Computed values

Crystal & Space group & Case & Functional & Remark & Result \\
\hline
β-Si3N4 & P63/m & Be on Si's site, charge -2, no free-carrier scattering, 1e20 defects/cm³, averaged over directions & r²SCAN + T-matrix and Boltzmann transport & this method missed its lab check on dopants that give free carriers; the defect's scattering is probably a little low; the change in the bonds probably reaches beyond the atoms calculated; this method makes the pure crystal's conductivity far too high & phonon thermal conductivity at 300 K with mean free paths limited to 20 nm by boundary scattering 21.8 W m-1 K-1; phonon thermal conductivity at 300 K with mean free paths limited to 100 nm by boundary scattering 51.9 W m-1 K-1; phonon thermal conductivity at 300 K with mean free paths limited to 1000 nm by boundary scattering 108 W m-1 K-1 \\
zinc-blende GaP & F-43m & Cu on Ga's site, charge -2, no free-carrier scattering, 1e20 defects/cm³ & PBEsol (partly with r²SCAN force constants) + T-matrix and Boltzmann transport & the same calculation in r2SCAN missed its lab check on dopants that give free carriers; the defect's scattering is probably a little low; the change in the bonds probably reaches beyond the atoms calculated & mode-averaged phonon-defect scattering rate at 0.5 THz with only the interatomic force constants (IFCs) perturbed 0.0036 ns⁻¹; mode-averaged phonon-defect scattering rate at 1 THz with only the interatomic force constants (IFCs) perturbed 0.063 ns⁻¹; mode-averaged phonon-defect scattering rate at 1.5 THz with only the interatomic force constants (IFCs) perturbed 0.45 ns⁻¹; mode-averaged phonon-defect scattering rate at 2 THz with only the interatomic force constants (IFCs) perturbed 2.4 ns⁻¹; mode-averaged phonon-defect scattering rate at 3 THz with only the interatomic force constants (IFCs) perturbed 16 ns⁻¹ \\
SiH2F2* → SiHF2* + H* on the Ni/Si-terminated NiSi(010) surface (lattice parameters b < a < c) & - & - & harmonic transition-state theory on RPBE//rev-vdW-DF2 & - & log10(k1/s⁻¹), forward step, T = 200 °C 11.7; log10(k1/s⁻¹), forward step, T = 300 °C 12.0; log10(k1/s⁻¹), forward step, T = 400 °C 12.2; log10 of the reverse rate constant in s⁻¹ at 300 °C, per site at unit coverages 7.6; log10 of the probability of reaction per surface impingement from the gas at 300 °C -3.2 \\
clean (001) surface of C54-TiSi2 & - & reaction MoO2Cl2 → MoO2Cl* + Cl* at a full inhibitor layer of butanal (bound by butanal → C4H7O* + H*; 3.8 per nm²), less one molecule per cell,, slab cell with a surface area of 1.57 nm² & r²SCAN+rVV10 & not checked against measurements; other bonds change too; the inhibitors move aside, over an unknown barrier; the slab has a lower form & reaction energy before product desorption, relative to the separated reactants -3.97 eV \\
amorphous In-Ga-Zn-O (In:Ga:Zn = 1:3:6) & - & Zn atom (bonded to 4 O; to 5 O without the defect; 3.51 Å from the defect) at an O vacancy holding one H (charge -1; as H on metal; the missing O was bonded to 1 Ga and 3 Zn; nearest metals Zn at 1.4 Å, Zn at 1.4 Å, Zn at 1.6 Å, Zn at 3.4 Å and Zn at 3.4 Å) & HSE06 on r²SCAN geometries & such values missed their lab check; a learned potential made the glass; metals trap two of the electrons, and in HSE06 such forms are almost never as stable as charge +1 & zinc-67 quadrupolar coupling C_Q -27.4 MHz \\
interstitial N at the coincidence interface of Pnma NiSi(010) with Ta-terminated WC-type TaN(0001) & - & area per solute 1.42 nm², supercell with 5:19 surface cells, rotation angle 7.4°, in-plane strains in TaN of 3.5% and -3% & RPBE & the same calculation in r2SCAN missed its lab check; an idealized interface, with no sites tried inside the TaN; the conductor would break within itself first & change in Griffith work of interfacial separation per solute atom (Rice-Wang, negative if embrittling), solute on the NiSi fracture surface 0.49 eV \\
gaseous ReMe3⁻ & - & quartet, anion of: trimethylrhenium & B2GP-PLYP-D3(BJ)//ωB97X-D3(BJ) & - & E_elec(S = 1/2) − E_elec(S = 3/2) 0.22 eV \\
H atom loss from gaseous ScH2(OH) to form ScH(OH) & - & - & r²SCAN-D4//ωB97X-D3(BJ) & not checked against measurements & bond dissociation energy at 0 K 2.96 eV \\
wurtzite Zn0.67Mg0.33O with indium substituted on 8.33% of cation sites and a compensating cation-vacancy concentration of 4.17% of cation sites & - & stress-free, Zn26Mg16In4O48 SQS supercell, one configuration, monodomain & r2SCAN & the same calculation in r2SCAN+rVV10 missed its lab check & piezoelectric coefficient d33 58.3 pm/V; piezoelectric coefficient d31 -19.6 pm/V; piezoelectric coefficient d15 -7.5 pm/V; effective piezoelectric coefficient d33,f of a clamped film along c 22.67 pm/V \\
HfZrO4 & Pc & Mg on Hf's site, polar orthorhombic phase, Hf and Zr in alternate (001) planes, charge -1, spin 1/2, about C1 symmetry, nucleus: O with 1 Mg at 2.11 Å, 1 Hf at 2.26 Å and 1 Zr at 2.28 Å, with the most spin & r²SCAN on HSE06 geometries & - & e²qQ/h for ¹⁷O -13.1 MHz; local spin population from Voronoi analysis 0.774 electrons \\
amorphous In-Ga-Zn-O (In:Ga:Zn = 3:1:2) & - & O atom (of a hydroxyl; neighbours In at 2.27 Å (which has 6 O), In at 2.30 Å (5 O), In at 2.32 Å (6 O); H at 0.977 Å; 0.98 Å from the defect) at interstitial H (charge -1; as a hydroxyl; nearest metals In at 2.3 Å, In at 2.4 Å, In at 2.4 Å, In at 2.8 Å and In at 2.9 Å) & LAK on r²SCAN geometries & such values missed their lab check; a learned potential made the glass; it may ionize in a larger cell; metals trap two of the electrons, and in HSE06 such forms are almost never as stable as charge +1 & NQCC C_Q for ¹⁷O -6.27 MHz; quadrupolar asymmetry 0.10 \\
the gas-phase dissociation SiF2(OEt)⁻ → SiF2 + OEt⁻ & - & - & ωB97M-V//ωB97X-D3(BJ) & not checked against measurements & ΔE_diss(0 K) 3.23 eV \\
a-InGaZnO4 with a surface OH coverage of 6.9 per nm² & - & reaction [C4H9S]* + HfCl4 → Cl* + [C4H9S]HfCl3 at a full inhibitor layer of butanethiol (bound by BuSH + OH* → C4H9S* + H2O; 5.2 per nm²), less one molecule per cell,, slab cell with a surface area of 1.16 nm² & optB88-vdW//r²SCAN+rVV10 & not checked against measurements; one patch of a glass that a learned potential made; the slab has a lower form & reaction energy from the separated reactants to the separated products 0.79 eV \\
a single Al adatom at a B step (with a triangular microfacet), with In in every second site of its edge, of Al(111) & - & - & r²SCAN+rVV10 & the adatom is metastable, as it's lower once it enters or rearranges the surface; the added element's arrangement is assumed & E_step − E_terrace (adatom at the lower step edge) -0.594 eV \\
4H-SiC & No. 186 & H-O pair (H_i–O_C), 4H polytype, charge +1, on the C site with 4 Si at 1.88 to 1.90 Å, atom: C with 4 Si at 1.88 to 1.93 Å, 3.1 Å from the defect & r2SCAN & - & net Bader charge on C in the ground state -2.70 e; C Bader charge variation ΔQ with respect to the perfect lattice 0.03 e \\
dissociation of adsorbed CCCC into 2 adsorbed C2 on Mo(110) & - & - & r²SCAN+rVV10//rev-vdW-DF2 & the same calculation in rev-vdW-DF2 missed its lab check & intrinsic activation energy of the surface step, from the adsorbed reactant 0.60 eV \\
a 3-layer stack of BN in Ab Ca Ac stacking & - & sites lettered from the bottom, anions in capitals & r²SCAN+rVV10 & - & interlayer spacing between layers 1 and 2 from the bottom (nearest atomic planes) 3.278 Å; interlayer spacing between layers 2 and 3 from the bottom (nearest atomic planes) 3.288 Å \\
clean Rh(111) surface & - & C atom (bonded to 3 H and C; 6.5 Å above the adsorbate-free surface's top heavy atom) of intact adsorbed Si(OEt)4, adsorbed at a surface density of 1.01 × 10¹⁴ per cm² & PBEsol ΔSCF on r²SCAN+rVV10 geometries & not checked against measurements; the hole is probably overscreened in this small cell; a charge-transfer final state, so the main line may lie higher & core-level C 1s binding-energy shift (relative to C bonded to 3 H and C in gaseous Si(OEt)4, after adding the adsorbate-free surface's work function) 1.34 eV \\
wurtzite GaN & No. 186 & Li at the Ga position, charge -1, spin 1/2, about C3v symmetry, nucleus: Ga with 4 N at 1.93 to 1.96 Å, 1.94 Å from the atom with the most spin, mean of 3 alike & r²SCAN on HSE06 geometries & the isotropic part lacks core polarization; in a test radical the isotropic part was over 25% off the all-electron value & A_iso(⁶⁹Ga) -91.8 MHz; ⁶⁹Ga anisotropic hyperfine parameter b (A∥ = a + 2b) -0.22 MHz \\
amorphous SiO2 with 4.1 OH per nm² & - & O atom (in C3H6O; bonded to C, and to Si of the surface; accepting an H bond from O) of reacted acetone (inserted into a surface Si-O bond), coverage 0.69 per nm² & PBEsol ΔSCF on r²SCAN+rVV10 geometries & not checked against measurements; one small patch, and a learned potential made the glass; the surface is metastable, as it has a lower form; other products may be lower & core-level O 1s binding-energy shift (relative to O bonded to C in gaseous acetone) 0.57 eV \\
amorphous In-Ga-Zn-O (In:Ga:Zn = 1:1:2) & - & O atom (of a hydroxyl; neighbours Ga at 1.97 Å (which has 5 O), Zn at 2.10 Å (4 O), Zn at 2.21 Å (4 O); H at 0.971 Å; 0.97 Å from the defect) at interstitial H (charge +1; as a hydroxyl; nearest metals Ga at 2.3 Å, Zn at 2.4 Å, Zn at 2.5 Å, Zn at 2.6 Å and In at 3.1 Å) & LAK on r²SCAN geometries & such values missed their lab check; a learned potential made the glass & NQCC C_Q for ¹⁷O -5.91 MHz; quadrupolar asymmetry 0.38 \\
wurtzite AlN with 12.5% Sc on the cation sublattice & - & zero stress, one Al42Sc6N48 special quasirandom structure (SQS) & PBEsol & - & basal-plane static dielectric constant at fixed strain 8.92; c-axis static dielectric constant, strain-clamped 11.10 \\
clean Ru(0001) surface & - & full inhibitor layer of benzotriazole (bound by benzotriazole → C6H5N3*), 1.57 nm² periodic slab, molecular surface concentration 1.9 nm⁻² & r²SCAN+rVV10 & - & maximum pinhole diameter after loss of the most weakly bound molecule 5.8 Å; fraction of the surface shadowed by the molecules' van der Waals spheres 0.80; maximum gap diameter, d_max 3.4 Å; average height of each molecule's highest atom above the surface 3.2 Å \\
gas-phase dissociation Mo(allyl)(CO)2 → Mo(allyl)(CO) + CO & - & - & PBE0-D3(BJ)//ωB97X-D3(BJ) & not checked against measurements; a ground state's spin is unsure & bond dissociation energy at 0 K 1.93 eV \\